We ran DFT (r2SCAN) on boron replacing carbon (next to 3 Mo and 3 Zr) in Mo₂Zr₂C₃ (space group P-1, No. 2) (site fraction 1/15) and found that its lattice constant a is 3.217 Å, its lattice constant b is 5.478 Å, its lattice constant c is 5.733 Å, its mean distance from the doped site to its 6 nearest neighbours is 2.262 Å and its change in volume per atom is 0.467 %. When a neutral Ag interstitial in Au9AgIn2 (space group P4/mmm) (24-atom cell, from the pure elements) is calculated with DFT (PBEsol), the formation energy is 3.91 eV. We ran DFT (r2SCAN) on manganese replacing copper in CuYBC (space group P4/nmm, No. 129) (site fraction 1/8) and found that its density of states within about 0.4 eV of the Fermi level is 0.267 states/eV per atom. We ran DFT (r2SCAN) on Cu substituting for Co in B2 CoAl (space group Pm-3m) (1 in 16) and found that its substitution energy is 1.03 eV. We ran DFT (PBEsol) on the (010) facet of Y₂Ba₂O₅ (space group C2/m, No. 12) (slab thickness = 4.3 Å) and found that its ionization potential is 3.69 eV. When a neutral bismuth-site vacancy in BiSbTe (space group Pnma, No. 62) (24 atoms/cell) is calculated with hybrid DFT (HSE06), the calculated widest gap near the Fermi level is 0.538 eV and the calculated gap between filled and empty levels is 0.000 eV. When Be2In4SiGeN8 (space group Amm2) is calculated with DFT (r2SCAN), the mean electron effective mass is 0.18 electron masses. We ran hybrid DFT (HSE06) on the (10-11) facet of SnCa₃ (space group P6₃/mmc, No. 194) (slab thickness = 8.2 Å) and found that its work function is 3.11 eV. When a neutral boron-site vacancy in NiRu₂B₂ (space group P4/mbm, No. 127) (40 atoms/cell) is calculated with DFT (r2SCAN), the density of states within about 0.4 eV of the Fermi level is 0.625 states/eV per atom. We ran DFT (LDA) on the (001) facet of WTa₂C₃ (space group I4/mmm, No. 139) (slab thickness = 13.2 Å) and found that its density of states within about 0.2 eV of the Fermi level is 0.413 states/eV per atom. We ran PBEsol+DMFT on the (110) facet of AlFeRuTi (space group F-43m, No. 216) (slab thickness = 6.3 Å) and found that its largest lasting moment of a d shell in the paramagnet is 1.212 μB, its largest instantaneous moment of a d shell is 2.076 μB and its mass enhancement of the quasiparticles is 1.986. We ran DFT (PBEsol) on Sr₃RaS₄ (space group Cmmm, No. 65) and found that its shear modulus (Hill average) is 30.32 GPa, its Young's modulus (Hill average) is 75.65 GPa and its Poisson's ratio (Hill average) is 0.248. When gold replacing palladium in PdRhYCa (space group F-43m, No. 216) (site fraction 1/8) is calculated with DFT (r2SCAN), the substitution energy is -0.15 eV. We ran HLE16 on NbNaKOF₅ (space group P4/nmm, No. 129) and found that its calculated band gap is 4.41 eV. We ran hybrid DFT (HSE06) on nickel replacing palladium in B20 AlPd (site fraction 1/16) and found that its substitution energy is 0.96 eV. When silicon replacing aluminum in AlPd₉Ti₂ (space group P4/mmm, No. 123) (site fraction 1/4) is calculated with DFT (PBEsol), the substitution energy is 0.75 eV.